With ωB97X-D3(BJ), we obtain for gaseous GeMe2(CF3)⁺ (singlet, cation of: dimethyl(trifluoromethyl)germanium) a shortest Ge-C distance (center to ligand) of 1.898 Å, a longest Ge-C distance (center to ligand) of 2.009 Å, a smallest C-Ge-C angle of 116 degrees and a largest C-Ge-C angle of 129 degrees. Calculations on an O atom (bonded to 1 In and 2 Ga; 3.21 Å from the defect) at interstitial H (charge -1; as H on metal; nearest metals In at 1.9 Å, Zn at 1.9 Å, Zn at 2.5 Å, In at 3.2 Å and In at 3.3 Å) in amorphous InGaZnO4 (cooled at 3 K/ps) with LAK on r2SCAN geometries (remark: such values missed their lab check; a learned potential made the glass; usually not the lowest form at this charge; includes a lasting rearrangement of the glass) yield a quadrupole coupling C_Q of ¹⁷O of 1.96 MHz. With transition-state theory on optB88-vdW//r2SCAN+rVV10, we obtain for the reaction [C4H9O3P]H* + MoOCl4 → [C4H9O3P]MoOCl3* + HCl at a full inhibitor layer of butylphosphonic acid (bound by BuPO3H2 + OH* → PC4H10O3* + H2O; 5.4 per nm²) on amorphous Al$_2$O$_3$ with 7.2 OH/nm² (supercell area 1.11 nm², p$_{gas}$ = 10 Pa) (remark: not checked against measurements; from a constrained structure, not a true saddle; one patch of a glass that a learned potential made; the reference layer relaxed to a lower form; the slab has a lower form; the true top may be higher; with estimated vibrations) a Arrhenius activation energy of the reaction from the adsorbed state (400 °C) of 1.24 eV, a log10 of the rate constant of the reaction from the adsorbed state in s⁻¹ (400 °C) of 3.0 and a log10 of the reaction probability per collision (400 °C) of -9.6. With scalar-relativistic LDA, we obtain for a two-atom system of uncharged Sb and Re in free space (lowest-energy state found, with respect to the isolated atoms) (remark: not checked against measurements; lacks spin-orbit coupling, which matters here) an interaction energy (1.8 Å apart) of 5.133 eV, an interaction energy (2 Å apart) of -1.163 eV, an interaction energy (2.2 Å apart) of -3.332 eV and an interaction energy (2.4 Å apart) of -3.618 eV. Calculations on an individual ruthenium adatom on the surface of monolayer 1T-HfS$_2$ with HSE06//r2SCAN+rVV10 (remark: the same calculation in r2SCAN+rVV10 missed its lab check on barriers) yield a hopping diffusion barrier in the easiest direction of 1.263 eV. Calculations on the reaction O-AlMe2* + N2O → O-AlMe(OMe)* + N2 (oxidant's insertion; following O-H* + AlMe3 → O-AlMe2* + CH4; the grafted Al is bonded to one O and one OH of the surface) on silanol-terminated SiO$_2$(101) in the α-cristobalite structure, α$_{OH}$ = 4.9 OH/nm² (single silanols only) (1.63 nm² simulation cell) with r2SCAN+rVV10 (remark: not checked against measurements) yield an adsorption energy before reaction (negative if bound) of -0.32 eV, a reaction energy (from the separated reactants to the separated products) of -3.54 eV, a reaction energy (from the separated reactants to the adsorbed products, before desorption) of -3.68 eV and a desorption energy of the gaseous product of 0.14 eV. Calculations on the aqueous cleavage of the Si-N bond of Si(OH)3-NHSiH3 (a cluster model of silicon nitride) by two HF (3 further explicit waters, etchant at 1 mol/L, its parts already together, associative path) with ωB97M-V/C-PCM//B3LYP-D4 (remark: this method missed its lab check; ωB97M-V's Si-N barriers are far below those from measured etch rates) yield a Gibbs energy barrier at 25 °C (largest rise from the reactants or any minimum reached first) of 34.5 kJ/mol and a log10 of the Eyring rate per bond in s⁻¹ (25 °C, 1 mol/L of preassociated etchant) of 6.8. Calculations on Bi$_{Hf}$ in monoclinic hafnium oxide (net spin moment: 1 μB for charge 0, 0 μB for charge -1) with HSE (remark: one charge is never the lowest (negative U); the host also self-traps holes; such values missed their lab check) yield an emission width at 0 K (hole capture at charge -1) of 0.52 eV. With r²SCAN, we obtain for the B$_{C}$–O$_{C}$ center in 4H-silicon carbide (minimum-energy configuration at every charge state) (remark: not checked against measurements) a relaxation volume (charge -1, Fermi level at the valence band top) of 7.9 Å³, a relaxation volume (charge -1, Fermi level at the conduction band bottom) of 7.5 Å³, a slope of the formation energy with tensile biaxial strain in the (001) plane (charge -1, Fermi level at the valence band top) of -126 meV/%, a slope of the formation energy with tensile strain under uniaxial stress along [100] (charge -1, Fermi level at the valence band top, minimum over orientations) of -130 meV/% and a slope of the formation energy with tensile strain under uniaxial stress along [100] (charge -1, Fermi level at the valence band top, maximum over orientations) of 102 meV/%. With r²SCAN, we obtain for the intrinsic stacking fault on (111) in zinc telluride [F$\bar{4}$3m] (2×10²⁰ e⁻/cm³ in the conduction band) (remark: not checked against measurements) a fault energy of 23.0 mJ/m². With RPBE, we obtain for interstitial N at the coincidence interface of Al-terminated θ-CuAl2(001) with Ti(0001) (one solute atom per 1.08 nm², matched at 3:15 surface cells, rotated by 15°, Ti strained by 0.1% and -3.6%) (remark: not checked against measurements; an idealized interface, with no sites tried inside the Ti; the partner has distorted; the interface was relaxed in a higher electronic state) a segregation energy from an interstitial site in bulk CuAl2 (negative if bound) (most stable site) of -1.81 eV. With RPBE, we obtain for Th substituting for Ir at the Σ5 (210)[001] symmetric tilt grain boundary in fcc Ir (one Th atom per 0.17 nm² of boundary, pulled along its normal at 0 K with the lateral lattice held, 30-site bicrystal 3.9 Å across at its narrowest with boundaries 13 Å apart, strain counted from the clean bicrystal's length, tension positive) a normal stress (at 15.75% strain) of 21.4 GPa, a normal stress (at 16.5% strain) of 18.1 GPa and a normal stress (at 18% strain) of 16.2 GPa.